Formula	Theory	Zn-H bond distance to the departing ligand in the reactant complex [angstrom]	Summed Wiberg-Mayer bond order to the departing ligand	Relaxed force constant of the cleaved bond, before cleavage [N/m]	Total Bader charge of the departing ligand in the reactant complex [e]	non-ZPE-corrected dissociation energy to fragments in their unrelaxed geometries [kJ/mol]
gas-phase reaction ZnH(OEt) → Zn(OEt) + H	PBE0-D3(BJ)	1.495	0.68	244	-0.30	342
the gas-phase reaction ZnHF → ZnF + H	PBE0-D3(BJ)	1.488	0.72	251	-0.27	340
the gas-phase reaction ZnHBr → ZnBr + H	PBE0-D3(BJ)	1.508	0.64	237	-0.29	328
gas-phase reaction ZnHEt → ZnEt + H	PBE0-D3(BJ)	1.529	0.54	216	-0.37	329
the gas-phase reaction ZnHMe → ZnMe + H	PBE0-D3(BJ)	1.526	0.55	220	-0.37	334